Computed values

With HISS, we obtain for V_Si near the interface of SiO$_2$ on the 4H polytype of SiC, (1$\bar{1}$00) face (on the 4H-SiC side, 1.9 Å from interface 1, site with 4 C nearest neighbors) (remark: one site in one model; the defect moves or rebonds away from this site; its rebonding leaves an atom further out short of a bond; a broken-symmetry spin state; the same calculation in HSE06 missed its lab check) a defect effective U parameter centered on charge state +1 of 0.87 eV and a defect effective U parameter centered on charge state 0 of 0.41 eV.